First-principles data

Task: estimate the DFT-r2SCAN result for the (100) surface of LaNb2Al4 (I4/mmm) (7.0 Å film).
Answer: vacuum work function 4.31 eV

Task: estimate the MS-B86bl result for a neutral Ta interstitial in VTaO4 (P2/c) (24-atom cell, from the pure elements) (remark: doubtful: it includes the strain energy of another functional's geometry).
Answer: energy of formation 1.94 eV

Task: estimate the DFT-PBEsol result for Rh substituting for Cd in cinnabar-type CdTe (P3121) (1 in 12) (remark: doubtful).
Answer: net spin magnetization integrated over the cell 0.322 μB and maximum atom-resolved spin moment 0.115 μB

Q: What does N12 give for Lu2O3(10-11) surface (R-3c, no. 167) (t_film = 9.2 Å)?
A: The calculated VBM–CBM gap is 2.86 eV.
Experimentally, bulk Lu2O3 (cubic, Ia-3) has a band gap of 5.8 eV.

Q: What does HISS give for ordered LaGa0.8Al0.2(110) surface (P4/mmm, no. 123) (t_film = 10.5 Å)?
A: The electronic DOS in a window of about ±0.2 eV centered on the Fermi energy is 0.446 states/eV per atom.

Task: estimate the DFT-PBEsol result for the neutral point defect Va_Zn (2-fold site) in Zn3In2Ge3N8 (Cmm2, no. 35) (supercell of 32 atoms) (remark: doubtful: the cell, or its vacuum, may be too small for this result).
Answer: electronic DOS in a window of about ±0.4 eV centered on the Fermi energy 0.086 states/eV per atom

Task: estimate the DFT-r2SCAN result for the neutral point defect Va_Ti (8-fold site) in Ti5Ta5Si6 (Amm2, no. 38) (supercell of 32 atoms).
Answer: electronic DOS in a window of about ±0.4 eV centered on the Fermi energy 0.665 states/eV per atom

Task: estimate the DFT (LDA) result for La6GeAs3S2 (P-1, no. 2).
Answer: electronic DOS in a window of about ±0.4 eV centered on the Fermi energy 0.280 states/eV per atom